Simulation summary

* BiSbSeTe2 [R3m]: PET-OMat-S+D3(BJ) (machine-learned potential) polycrystalline shear modulus in the Voigt-Reuss-Hill approximation 21.66 GPa, Young's modulus E in the Hill approximation 55.59 GPa, single-crystal elastic constant C11 81.17 GPa, single-crystal elastic constant C12 25.38 GPa, single-crystal elastic constant C13 32.36 GPa, single-crystal elastic constant C33 49.72 GPa
* Co12WNbTa2 [I4/mmm], ε_biax = +1.6% in the (001) plane, all other strains zero: DFT (PBEsol) mean density of states in a window of roughly ±0.4 eV centred on E_F 1.025 states/eV per atom, ΔE vs. the undeformed cell 10.92 meV atom⁻¹, ⟨σ_∥⟩ (tension positive) 9.344 GPa
* Bi2SnTe4, nanosheet: DFT (PBEsol) (remark: without LO-TO splitting) maximum zone-center phonon frequency (no LO-TO splitting) 146 cm^-1
* WP [F-43m], at 10 GPa: DFT (PBE) mean density of states in a window of roughly ±0.2 eV centred on E_F 1.339 states/eV per atom, enthalpy difference with respect to the WC-type structure 1296 meV atom⁻¹
* SnHfSi4Ge6 [C222]: DFT (LDA) ΔE_f 0.17 eV/atom
* Mn2FeCo [Pmmm], +1.5% biaxial strain in the (001) plane: DFT (LDA) mean magnitude of the group velocity on the Fermi surface 2.155 10⁵ m/s, near-E_F spin polarization 34.05 %, largest local magnetic moment (spin contribution) 2.181 μ_B, ΔE vs. the undeformed cell 6.404 meV atom⁻¹, ⟨σ_∥⟩ (tension positive) 6.437 GPa
* GaBP2 [R3m], -4.5% biaxial strain in the (0001) plane: DFT (PBEsol) ΔE vs. the undeformed cell 49.91 meV atom⁻¹, ⟨σ_∥⟩ (tension positive) -10.90 GPa
* ordered Si0.5Ge0.5 [I-4m2], ε_[110] = +2%, uniaxial: Tersoff (force field) volume 21.5 A^3/atom